Computed values

compound & case & method & remark & result \\
\hline
amorphous TiO2 with 4.1 OH per nm², carrying the product of O-H* + MoO2(acac)2 → O-MoO2(acac)* + Hacac & reaction MoO2(acac)* + H2 → MoHO2* + Hacac, 1.46 nm² cell, gas at 10 Pa & transition-state theory on rev-vdW-DF2//r2SCAN+rVV10 & not checked against measurements; a higher saddle may lie on the way; one patch of a glass that a learned potential made; the precursor's own reaction is doubtful & log₁₀ of the net reaction rate per surface site (s⁻¹) at 150 °C, side reactions ignored -15.1; log₁₀ of the net reaction rate per surface site (s⁻¹) at 250 °C, side reactions ignored -11.3; log₁₀ of the net reaction rate per surface site (s⁻¹) at 350 °C, side reactions ignored -8.9; log₁₀ of the net reaction rate per surface site (s⁻¹) at 450 °C, side reactions ignored -7.3 \\
Si0.5Ge0.5(100), with OH on each dimer's Si and H on its Ge, on alternate sides of the row & reaction O-[C3H9Si]* + HfCl4 → O-HfCl3* + [C3H9Si]Cl at a full inhibitor layer of (dimethylamino)trimethylsilane (bound by SiMe3(NMe2) + H* → SiC3H9* + C2H7N; 3.3 per nm²), 1.22 nm² cell & optB88-vdW//r2SCAN+rVV10 & not checked against measurements; one random arrangement of the alloy & adsorbed-product state energy with respect to the isolated reactants 1.77 eV; overall reaction energy, separated reactants to separated products 0.10 eV \\
clean ruthenium (0001) surface & HfCl4 adsorbed on a full inhibitor layer of 1-hexene (bound by BuCHCH2 → C6H11* + ½ H2; 4.4 per nm²), less one molecule per cell,, slab cell with a surface area of 1.57 nm² & transition-state theory on r2SCAN+rVV10 & not checked against measurements; it binds more strongly between the inhibitors; rates may be too high at low temperature; with estimated vibrations & Arrhenius activation energy E_a,des for desorption of the intact molecule, T = 250 °C 0.62 eV; log10(ν_des / s⁻¹) for desorption of the intact molecule at 250 °C 16.5; 150 °C rate constant for desorption as the intact molecule, as log10(k/s⁻¹) 9.0; 250 °C rate constant for desorption as the intact molecule, as log10(k/s⁻¹) 10.5; 350 °C rate constant for desorption as the intact molecule, as log10(k/s⁻¹) 11.4 \\
AlN(0001), with NH2 on three in four of the top Al atoms and NH3 on the rest, carrying the product of N-H* + MoO2(acac)2 → N-MoO(OH)(acac)2* & reaction MoO(OH)(acac)2* + H2 → (MoO(OH)(acac)2·H2)* (with its H-H bond parted), slab cell with a surface area of 1.00 nm² & optB88-vdW//r2SCAN+rVV10 & not checked against measurements; its electronic state is in doubt; the path was followed in a higher electronic state; the polar slab has an unscreened field; the precursor's own reaction is doubtful; the reference surface relaxed to a lower form & adsorbed-product state energy with respect to the isolated reactants 0.20 eV \\
distorted bare cubic TaN(100) surface & reaction Hf(NMe2)4 → C8H23HfN4* + H* (by C-H scission, on the surface's metal atoms; Hf(NMe2)4 = tetrakis(dimethylamido)hafnium) at a full inhibitor layer of aniline (bound by aniline → C6H6N* + ½ H2; 3.9 per nm²), 1.54 nm² periodic slab, gas held at 10 Pa & transition-state theory on rev-vdW-DF2//r2SCAN+rVV10 & not checked against measurements; from a constrained structure, not a true saddle; its electronic state is in doubt; the ideal slab's distortion is peculiar to this cell; with estimated vibrations & Arrhenius activation energy E_a with the adsorbed state as initial state, T = 250 °C 2.56 eV; decadic logarithm of the rate coefficient in s⁻¹ for reaction out of the adsorbed state at 250 °C -18.1; base-10 logarithm of the reactive sticking coefficient, 250 °C -32.0 \\
(101) face of α-cristobalite (SiO2) bearing 4.9 chlorine atoms per square nanometer & reaction Cl* + Hf(NEtMe)4 → NEtMe* + HfCl(NEtMe)3 (Hf(NEtMe)4 = tetrakis(ethylmethylamido)hafnium), 1.63 nm² periodic slab, gas held at 10 Pa & transition-state theory on r2SCAN+rVV10 & this method missed its lab check on sticking probabilities; a lower path may exist & Arrhenius activation energy E_a with the adsorbed state as initial state, T = 250 °C 0.93 eV; log10(A / s⁻¹) for the reaction from the adsorbed state at 250 °C 10.9; decadic logarithm of the rate coefficient in s⁻¹ for reaction out of the adsorbed state at 250 °C 2.0; log10 of the backward rate constant (s⁻¹) at 250 °C 7.6; base-10 logarithm of the reactive sticking coefficient, 250 °C -11.6 \\
disordered RuO2 layer on Ru(0001), with 3.8 OH per nm² (a model of ruthenium's native oxide) & reaction Hf(NMe2)4 → C8H23HfN4* + H* (by C-H scission; Hf(NMe2)4 = tetrakis(dimethylamido)hafnium) at a full inhibitor layer of butanethiol (bound by BuSH + OH* → C4H9S* + H2O; 3.8 per nm²), 1.57 nm² cell & optB88-vdW//r2SCAN+rVV10 & not checked against measurements; its electronic state is in doubt; one patch of a glass that a learned potential made & adsorbed-product state energy with respect to the isolated reactants -0.07 eV \\
clean copper (111) surface & reaction Ru(tmm)(CO)3 → Ru(tmm)(CO)2* + CO* (Ru(tmm)(CO)3 = tricarbonyl(trimethylenemethane)ruthenium) at a full inhibitor layer of hexafluoroacetylacetone (enol) (bound by Hhfac → C5HO2F6* + ½ H2; 2.7 per nm²), 1.48 nm² periodic slab, gas held at 10 Pa & transition-state theory on r2SCAN+rVV10 & not checked against measurements; a higher saddle may lie on the way; a product has no bond to the surface, and might desorb; from a constrained structure, not a true saddle; the inhibitors move aside, over an unknown barrier; with estimated vibrations & log10 of the backward rate constant (s⁻¹) at 250 °C 5.4 \\
amorphous HfO2 with 6.7 OH per nm² & reaction O-H* + CoCp2 → O-Co(C5H5)* + CpH (CoCp2 = bis(cyclopentadienyl)cobalt), 1.19 nm² cell & rev-vdW-DF2//r2SCAN+rVV10 & not checked against measurements; one patch of a glass that a learned potential made & adsorbed-product state energy with respect to the isolated reactants -0.24 eV \\
clean tungsten (110) surface & reaction Hf(OiPr)4 → C12H27HfO4* + H* (by C-H scission; Hf(OiPr)4 = tetraisopropoxohafnium) at a full inhibitor layer of aniline (bound by aniline → C6H6N* + ½ H2; 2.7 per nm²), 1.48 nm² periodic slab, gas held at 10 Pa & transition-state theory on rev-vdW-DF2//r2SCAN+rVV10 & not checked against measurements; assumes that the H is carried off; with estimated vibrations & log₁₀ of the net reaction rate per surface site (s⁻¹) at 150 °C, side reactions ignored -7.7; log₁₀ of the net reaction rate per surface site (s⁻¹) at 250 °C, side reactions ignored -7.5; log₁₀ of the net reaction rate per surface site (s⁻¹) at 350 °C, side reactions ignored -7.3 \\
O-covered TiN(111) (1 ML O in the sites the next N layer would occupy), 1/3 of the O carrying H & reaction O-H* + MoO2(acac)2 → O-MoO2(acac)* + Hacac (MoO2(acac)2 = bis(acetylacetonato)dioxomolybdenum), slab cell with a surface area of 1.62 nm² & RPBE//r2SCAN+rVV10 & r2SCAN+rVV10 missed its lab check on barriers; a structure isn't fully relaxed; other bonds change too; the path was followed in a higher electronic state & ΔE_TS (vs. separated reactants) 1.81 eV \\
wurtzite CoO(0001) with 5.7 bridging OH per nm² (a model of cobalt's native oxide), carrying the product of Ru(dmbd)(CO)3 → Ru(dmbd)(CO)2* + CO & reaction Ru(dmbd)(CO)2* + H2 → RuH(CO)2(dmbd·H)*, 1.40 nm² periodic slab, gas held at 10 Pa & transition-state theory on optB88-vdW//r2SCAN+rVV10 & not checked against measurements; the product can fall back, so it assumes a further step that takes 1 s; this method nearly closes the oxide's gap & log₁₀ of the net reaction rate per surface site (s⁻¹) at 150 °C, side reactions ignored -15.1; log₁₀ of the net reaction rate per surface site (s⁻¹) at 250 °C, side reactions ignored -11.7; log₁₀ of the net reaction rate per surface site (s⁻¹) at 350 °C, side reactions ignored -9.5; log₁₀ of the net reaction rate per surface site (s⁻¹) at 450 °C, side reactions ignored -8.7 \\
amorphous Al2O3 with 7.2 OH per nm² & bis(acetylacetonato)dioxomolybdenum adsorbed on a full inhibitor layer of (dimethylamino)trimethylsilane (bound by SiMe3(NMe2) + H* → SiC3H9* + C2H7N; 2.7 per nm²), less one molecule per cell,, 1.11 nm² cell & transition-state theory on r2SCAN+rVV10 & not checked against measurements; crowded by its periodic images; one patch of a glass that a learned potential made; the slab has a lower form; with estimated vibrations & Arrhenius activation energy E_a,des for desorption of the intact molecule, T = 250 °C 1.52 eV; log10(ν_des / s⁻¹) for desorption of the intact molecule at 250 °C 20.7; 150 °C rate constant for desorption as the intact molecule, as log10(k/s⁻¹) 2.6; 250 °C rate constant for desorption as the intact molecule, as log10(k/s⁻¹) 6.1; 350 °C rate constant for desorption as the intact molecule, as log10(k/s⁻¹) 8.4 \\
clean molybdenum (110) surface & MoO2Cl2 adsorbed on a full inhibitor layer of octylphosphonic acid (bound by OctPO3H2 → PC8H18O3* + ½ H2; 5.9 per nm²), less one molecule per cell,, 1.54 nm² periodic slab, gas held at 10 Pa & transition-state theory on optB88-vdW//r2SCAN+rVV10 & not checked against measurements; it binds more strongly between the inhibitors; the reference layer relaxed to a lower form; with estimated vibrations & log10 θ_mol,eq (fractional, non-reactive) at 400 °C -6.0 \\
β-Si3N4(0001) with 6.0 OH and 6.0 NH per nm², carrying the product of O-H* + Mo(MeCp)(CO)2(NO) → O-Mo(CO)2(NO)* + MeCpH & reaction Mo(CO)2(NO)* + H2 → Mo(CO)(NO)(H2)* + CO, 1.50 nm² cell, gas at 10 Pa & transition-state theory on HSE06-D3(BJ)//r2SCAN+rVV10 & not checked against measurements; the precursor's own reaction is doubtful; the slab has a lower form & log10[k_des(product) (s⁻¹)] at 250 °C 12.9 \\
clean cobalt (0001) surface & MoCl5 adsorbed on a full inhibitor layer of butanal (bound by butanal → C4H7O* + ½ H2; 6.1 per nm²), 1.47 nm² periodic slab, gas held at 10 Pa & transition-state theory on rev-vdW-DF2//r2SCAN+rVV10 & not checked against measurements; the adsorbed precursor is ionized, so this holds only at about one per cell; with estimated vibrations & log10 θ_mol,eq (fractional, non-reactive) at 400 °C -7.4 \\